{"formula": "trigonal MgCdZnO3", "sg": "P3m1", "xc": "SevenNet-l3i5 (machine-learned potential)", "single-crystal elastic constant C44 [GPa]": 51.51}